Simulation summary

| crystal | system | theory | remark | energy gain on adsorption of an isolated atom, E(slab) + E(free atom) − E(adatom/slab) [eV] |
|---|---|---|---|---|
| single Ag adatom on bare C54-TiSi2(001) | not restricted to non-reactive adsorption | r2SCAN+rVV10 | this method missed its lab check; may include a change of the surface itself; it reacts with the surface, and a lower structure may well be missing; the thin slab distorts; the surface is metastable, as it has a lower form | 3.11 |
| single Mg adatom on clean Si(100)-p(2×2) with buckled dimers | before reaction with the surface | PBEsol | the same calculation in r2SCAN+rVV10 missed its lab check; may include a change of the surface itself | 1.86 |
| Zn monomer on Ti(0001) | before reaction with the surface | RPBE | the same calculation in r2SCAN+rVV10 missed its lab check; the slab's magnetism may be an artefact | 1.19 |
| Nb adatom on single-layer 1T-HfS2 | before reaction with the surface | rev-vdW-DF2 | the same calculation in r2SCAN+rVV10 missed its lab check; the program warned about an electronic state | 5.22 |
| Sn monomer on Pt(111) | before reaction with the surface | RPBE | the same calculation in r2SCAN+rVV10 missed its lab check | 4.51 |
| single Ta adatom on 1L-MoTe2 | before reaction with the surface | PBEsol | the same calculation in r2SCAN+rVV10 missed its lab check; rests on an intact structure that is metastable against reacting with the surface | 2.76 |
| a single Fe adatom on monolayer WS2 | unreacted with the surface | r2SCAN+rVV10 | this method missed its lab check | 1.65 |
| a single Nb adatom on bare α-Al2O3(0001) | unreacted with the surface | PBEsol | the same calculation in r2SCAN+rVV10 missed its lab check; the program warned about an electronic state | 3.50 |
| lone Sb ad-atom directly on MgO(100), with no layer in between | before reaction with the surface | PBEsol | the same calculation in r2SCAN+rVV10 missed its lab check | 0.76 |
| isolated In adatom on W(110) with a 0.5 ML (2×1) overlayer of O occupying threefold hollow sites | before reaction with the surface | PBEsol | the same calculation in r2SCAN+rVV10 missed its lab check | 2.74 |
| individual manganese atom adsorbed on TiN(111) with a full oxygen adlayer continuing the nitrogen sublattice | before reaction with the surface | r2SCAN+rVV10 | this method missed its lab check; an idealized termination | 2.72 |
| lone Co ad-atom directly on RuAl(110), with no layer in between | before reaction with the surface | r2SCAN+rVV10 | this method missed its lab check; the program warned about an electronic state; the slab's magnetism may be an artefact | 4.00 |
| Nb adatom (single) on α-cristobalite SiO2(101), F density 4.9 nm⁻² | before reaction with the surface | r2SCAN+rVV10 | this method missed its lab check; rests on an intact structure that is metastable against reacting with the surface | 0.45 |
| one W adatom on H/Ge(100)-(2×1) with H–Ge–Ge–H dimers | not restricted to non-reactive adsorption | r2SCAN+rVV10 | this method missed its lab check; an atom lies within the surface; it reacts with the surface, and a lower structure may well be missing | 5.07 |
| a single Sb adatom on Mo(110), with half a layer of O in threefold hollows (2×1) | including any reaction with the surface | RPBE | the same calculation in r2SCAN+rVV10 missed its lab check; it reacts with the surface, and a lower structure may well be missing | 2.54 |
| single Ni adatom on a bare wurtzite ZnO (10-10) slab | before reaction with the surface | PBEsol | the same calculation in r2SCAN+rVV10 missed its lab check; the intact adatom is only metastable | 2.85 |